Zn2STe (R3m, no. 160), neutral missing Zn atom (next to 3 S and 1 Te), supercell of 28 atoms by r2SCAN -> avg. 1NN radial relaxation around the defect (+ outward, − inward) 0.055 Å, displacement d_max of the most displaced host atom 0.243 Å